Simulation summary

crystal; functional; remark; dissociation energy at 0 K [eV]
bond cleavage in gaseous GaH(NH2)2⁻ yielding Ga(NH2)2⁻ and a neutral H atom; ωB97M-V//ωB97X-D3(BJ); "not checked against measurements; the ion is at best metastable"; 1.73
loss of F⁻ from gaseous TaFCl4⁻ to give TaCl4; ωB97M-V//ωB97X-D3(BJ); not checked against measurements; 4.58